a collision-limit estimate on ωB97M(2)//PBE0-D3(BJ) run on gas-phase reaction Cr(guan)3 → Cr(guan)2 + guan, guan: N,N'-diisopropyl-2-dimethylamidoguanidinato (remark: not checked against measurements) finished: log10 of the upper-bound first-order rate constant (s⁻¹) in the high-pressure limit at 200 °C = -7.3, log10 of the upper-bound first-order rate constant (s⁻¹) in the high-pressure limit at 300 °C = -2.1, log10 of the upper-bound first-order rate constant (s⁻¹) in the high-pressure limit at 400 °C = 1.5
a collision-limit estimate on ωB97M-V//PBE0-D3(BJ) run on gas-phase reaction GeF2Cl2 → GeFCl2 + F (remark: not checked against measurements) finished: log10 of the upper-bound first-order rate constant (s⁻¹) in the high-pressure limit at 200 °C = -37.3, log10 of the upper-bound first-order rate constant (s⁻¹) in the high-pressure limit at 300 °C = -27.7, log10 of the upper-bound first-order rate constant (s⁻¹) in the high-pressure limit at 400 °C = -21.0
a collision-limit estimate on ωB97M(2)//PBE0-D3(BJ) run on gas-phase reaction ReCp(CO)2(NCMe) → ReCp(CO)(NCMe) + CO, NCMe: acetonitrile (remark: not checked against measurements; a ground state's spin is unsure) finished: log10 of the upper-bound first-order rate constant (s⁻¹) in the high-pressure limit at 200 °C = -12.8, log10 of the upper-bound first-order rate constant (s⁻¹) in the high-pressure limit at 300 °C = -7.4, log10 of the upper-bound first-order rate constant (s⁻¹) in the high-pressure limit at 400 °C = -3.6
a collision-limit estimate on ωB97M(2)//PBE0-D3(BJ) run on gas-phase reaction TaCl4(NiPr2) → TaCl4 + NiPr2 (remark: not checked against measurements) finished: log10 of the upper-bound first-order rate constant (s⁻¹) in the high-pressure limit at 200 °C = -15.3, log10 of the upper-bound first-order rate constant (s⁻¹) in the high-pressure limit at 300 °C = -9.2, log10 of the upper-bound first-order rate constant (s⁻¹) in the high-pressure limit at 400 °C = -4.8
a collision-limit estimate on ωB97M-V//PBE0-D3(BJ) run on gas-phase reaction [Al(NHMe)3]2 → 2 Al(NHMe)3 (remark: not checked against measurements) finished: log10 of the upper-bound first-order rate constant (s⁻¹) in the high-pressure limit at 200 °C = -4.2, log10 of the upper-bound first-order rate constant (s⁻¹) in the high-pressure limit at 300 °C = 0.0, log10 of the upper-bound first-order rate constant (s⁻¹) in the high-pressure limit at 400 °C = 3.0
a collision-limit estimate on CCSD(T)//PBE0-D3(BJ) run on gas-phase reaction BMe2(CH2SiMe3) → BMe2 + CH2SiMe3 (remark: not checked against measurements) finished: log10 of the upper-bound first-order rate constant (s⁻¹) in the high-pressure limit at 200 °C = -27.9, log10 of the upper-bound first-order rate constant (s⁻¹) in the high-pressure limit at 300 °C = -19.4, log10 of the upper-bound first-order rate constant (s⁻¹) in the high-pressure limit at 400 °C = -13.5
a collision-limit estimate on ωB97M-V//PBE0-D3(BJ) run on the gas-phase reaction Ag(tfac) → Ag + tfac, tfac: trifluoroacetylacetonato (remark: not checked against measurements) finished: log10 of the upper-bound first-order rate constant (s⁻¹) in the high-pressure limit at 200 °C = -12.5, log10 of the upper-bound first-order rate constant (s⁻¹) in the high-pressure limit at 300 °C = -7.4, log10 of the upper-bound first-order rate constant (s⁻¹) in the high-pressure limit at 400 °C = -3.8
a collision-limit estimate on PBE0-D3(BJ) run on gas-phase reaction [AlH3]2 → 2 AlH3 (remark: not checked against measurements) finished: log10 of the upper-bound first-order rate constant (s⁻¹) in the high-pressure limit at 200 °C = -0.2, log10 of the upper-bound first-order rate constant (s⁻¹) in the high-pressure limit at 300 °C = 2.7, log10 of the upper-bound first-order rate constant (s⁻¹) in the high-pressure limit at 400 °C = 4.8
a collision-limit estimate on r2SCAN-D4//PBE0-D3(BJ) run on gas-phase reaction SiPhF3 → SiF3 + Ph (remark: not checked against measurements) finished: log10 of the upper-bound first-order rate constant (s⁻¹) in the high-pressure limit at 200 °C = -27.9, log10 of the upper-bound first-order rate constant (s⁻¹) in the high-pressure limit at 300 °C = -19.7, log10 of the upper-bound first-order rate constant (s⁻¹) in the high-pressure limit at 400 °C = -13.9
a collision-limit estimate on ωB97M-V//PBE0-D3(BJ) run on gas-phase reaction Li(Me-amd) → Li + Me-amd, Me-amd: N,N'-dimethylacetamidinato (remark: not checked against measurements) finished: log10 of the upper-bound first-order rate constant (s⁻¹) in the high-pressure limit at 200 °C = -24.2, log10 of the upper-bound first-order rate constant (s⁻¹) in the high-pressure limit at 300 °C = -17.1, log10 of the upper-bound first-order rate constant (s⁻¹) in the high-pressure limit at 400 °C = -12.1
a collision-limit estimate on ωB97M(2)//PBE0-D3(BJ) run on gas-phase reaction Nb(O)H3 → Nb(O)H2 + H (remark: not checked against measurements) finished: log10 of the upper-bound first-order rate constant (s⁻¹) in the high-pressure limit at 200 °C = -14.6, log10 of the upper-bound first-order rate constant (s⁻¹) in the high-pressure limit at 300 °C = -9.1, log10 of the upper-bound first-order rate constant (s⁻¹) in the high-pressure limit at 400 °C = -5.2
a collision-limit estimate on PBE0-D3(BJ) run on gas-phase reaction GeH2(OMe2) → GeH2 + Me2O (remark: not checked against measurements) finished: log10 of the upper-bound first-order rate constant (s⁻¹) in the high-pressure limit at 200 °C = 9.2, log10 of the upper-bound first-order rate constant (s⁻¹) in the high-pressure limit at 300 °C = 10.5, log10 of the upper-bound first-order rate constant (s⁻¹) in the high-pressure limit at 400 °C = 11.4